Calculations on Hf substituting for Ti in Ti2InN in P63/mmc (1 in 16) with r2SCAN+SOC yield a density of electronic states g(E) within roughly 0.4 eV on either side of the Fermi level of 0.502 states/eV per atom.